Computed values

crystal, space group, functional, electronic density of states near the Fermi level (within about 0.2 eV) [states/eV per atom], average Fermi velocity [10⁵ m/s], shear modulus (VRH average) [GPa], aggregate Young's modulus Y (VRH) [GPa], single-crystal elastic constant C11 [GPa], single-crystal elastic constant C12 [GPa]
B2 MgAu, Pm-3m, PBEsol, 0.271, 13.05, 33.12, 88.86, 111.8, 84.09